formula & symmetry & case & functional & result \\
\hline
MgZnHf4O10 & Amm2 & - & GGA-PBEsol & formation energy -3.24 eV per atom \\
(001) Cu₅Ni₆Ta surface & No. 10 & film thickness 12.2 Å & HSE06 & density of states within about 0.2 eV of the Fermi level 0.333 states/eV per atom \\